transition state of the gas-phase ligand exchange Ni(Me-amd)2 + AlH3 → NiH(Me-amd) + AlH2(Me-amd), singlet path, step 1 of 2; Me-amd: N,N'-dimethylacetamidinate by ωB97X-D3(BJ) (remark: spin-contaminated) => Ni-N distance (bond that the reaction breaks) 1.97 Å, Ni-N Mayer bond order (bond that the reaction breaks) 0.68, Al-H distance (bond that the reaction breaks) 1.67 Å, Al-H Mayer bond order (bond that the reaction breaks) 0.69, Ni-H distance (bond that the reaction forms) 1.82 Å, Ni-H Mayer bond order (bond that the reaction forms) 0.28
transition state of the gas-phase protolysis Ni(dmap)2 + CH3OH → Ni(CH3O)(dmap) + Hdmap, singlet path; Hdmap: 1-dimethylamino-2-propanol, dmap: 1-dimethylamino-2-propoxide by ωB97X-V (remark: spin-contaminated) => Ni-N distance (breaking bond) 2.04 Å, Ni-N Mayer bond order (breaking bond) 0.76, H-O distance (breaking bond) 1.28 Å, H-O Mayer bond order (breaking bond) 0.39, Ni-O distance (forming bond) 2.16 Å, Ni-O Mayer bond order (forming bond) 0.30